First-principles data

Q: What does SOGGA give for Zr3Co4Ge4 (Immm) (remark: doubtful: it includes the strain energy of another functional's geometry)?
A: The enthalpy of formation is -0.75 eV per atom.

Q: What does N12 give for ZnInPSe (R3m)?
A: The enthalpy of formation is -0.40 eV per atom.

Task: estimate the r2SCAN result for AgGaSO (P1) (P1 order with 55% unlike pairs) (remark: doubtful: a label or description may not fit the structure that was computed).
Answer: enthalpy of formation -0.97 eV per atom

Q: What does N12 give for Co2Si3 (P-4c2) (remark: doubtful: it includes the strain energy of another functional's geometry)?
A: The enthalpy of formation is -0.60 eV per atom.

Task: estimate the MACE-MPA-0 (machine-learned potential) result for TaScBa2O6 (P4/mmm).
Answer: enthalpy of formation -3.27 eV per atom

Q: What does PBEsol give for InAl5As4Bi2 (P3m1)?
A: The enthalpy of formation is -0.16 eV per atom.

Q: What does LDA give for PbSiP2 (I-42d) (remark: doubtful: it includes the strain energy of another functional's geometry)?
A: The enthalpy of formation is 0.00 eV per atom.

Task: estimate the PBEsol result for FeV (Imma).
Answer: enthalpy of formation -0.13 eV per atom

Task: estimate the PET-OMat-S (machine-learned potential) result for Ni2Ru5Si4 (P3m1).
Answer: enthalpy of formation -0.31 eV per atom

Task: estimate the r2SCAN result for C12H10Cl2HgN2O4 (P-1) (remark: doubtful: it includes the strain energy of another functional's geometry).
Answer: enthalpy of formation -0.40 eV per atom

Q: What does LDA give for NiInCu2F8 (Cmmm) (remark: doubtful: it includes the strain energy of another functional's geometry)?
A: The enthalpy of formation is -1.96 eV per atom.

Q: What does HSE06 give for Au2SrBaO8 (P1) (remark: doubtful: it includes the strain energy of another functional's geometry)?
A: The enthalpy of formation is -0.91 eV per atom.

Task: estimate the rev-vdW-DF2 result for H2Mn2O3 (P-3m1) (remark: not the ground state).
Answer: enthalpy of formation -1.17 eV per atom

Q: What does HSE06 give for Mg2Cd3Se4Te (Imm2)?
A: The enthalpy of formation is -0.98 eV per atom.

Task: estimate the PET-OMat-S (machine-learned potential) result for VMn3Ag3Se8 (R-3m).
Answer: enthalpy of formation -0.36 eV per atom

Task: estimate the HSE06+D3(BJ) result for W2TiS2Se4 (P3m1) (remark: doubtful: it includes the strain energy of another functional's geometry).
Answer: enthalpy of formation -0.86 eV per atom

Q: What does r2SCAN+rVV10 give for CrPS2 (C2/m) (remark: doubtful: it includes the strain energy of another functional's geometry)?
A: The enthalpy of formation is -0.37 eV per atom.

Task: estimate the PBEsol result for Co5Nb3Ti2 (P4/mmm).
Answer: enthalpy of formation -0.24 eV per atom

Q: What does HSE06 give for TiZn6O8 (Fm-3m)?
A: The enthalpy of formation is -1.76 eV per atom.

Q: What does MACE-MPA-0 (machine-learned potential) give for Bi2BaO6 (P-31m)?
A: The enthalpy of formation is -1.53 eV per atom.

Task: estimate the PBEsol result for HfAg2Rb2Te4 (C2/m) (remark: doubtful: it includes the strain energy of another functional's geometry).
Answer: enthalpy of formation -0.71 eV per atom

Task: estimate the r2SCAN result for In2AgNi2Cu3 (R3m).
Answer: enthalpy of formation 0.08 eV per atom

Task: estimate the PBEsol result for InKF3 (R3).
Answer: enthalpy of formation -2.46 eV per atom

Task: estimate the r2SCAN result for NiFe7 (Cmmm) (remark: doubtful: it includes the strain energy of another functional's geometry).
Answer: enthalpy of formation 0.02 eV per atom